Compound  Symmetry  Theory  Formation energy from the elements [eV/atom]
Ba-Zn-Pb compound BaZnPb  P63/mmc, no. 194  r2SCAN+rVV10  -0.55
Ge3Ir2Te3  R-3, no. 148  r2SCAN  -0.40
ZnNb3S6  P6322  r2SCAN  -1.22
orthorhombic CoLa2O4  Cmce, no. 64  r2SCAN+U  -3.03
CdAl4O7  C2/c  r2SCAN0  -3.01
InZr3C2 MAX phase  -  r2SCAN  -0.92
In3AlAs4  P-43m  r2SCAN+rVV10  -0.41
Er4CdS7  Cm  r2SCAN+rVV10  -2.13
CdSnI4 (cadmium tin iodide)  P2/m, no. 10  HSE06+D3  -0.59
SrPt2  Fd-3m  r2SCAN  -0.95
Mg2Ag6In  P42/mnm  r2SCAN  -0.12
ThMn2Si2  I4/mmm  r2SCAN  -0.64
NaPtGe3 (sodium platinum germanide)  I4mm, no. 107  r2SCAN  -0.28
Sr-Sn compound SrSn3  R-3m, no. 166  r2SCAN  -0.39
monoclinic YLiO2  P21/c, no. 14  r2SCAN  -3.16
Ti8N2H  C2/m  r2SCAN  -0.83
Tm3Fe2Ge3 (thulium iron germanide)  Cmcm, no. 63  PBEsol  -0.69
K2AgSb (potassium silver antimonide)  Cmcm, no. 63  r2SCAN  -0.51
zircon-type scandium orthovanadate  -  r2SCAN+U  -3.07
GeV2O7  Pa-3, no. 205  HSE06  -2.16
Hg4SeS3  P-43m, no. 215  r2SCAN+rVV10  -0.20
HfV2O6 (hafnium vanadium oxide)  Pbcn, no. 60  HSE06  -2.92
Co3AlSi5 (cobalt aluminum silicide)  Imm2, no. 44  r2SCAN  -0.38
LaBiO4 (lanthanum bismuth oxide)  C2/c, no. 15  HSE06  -1.97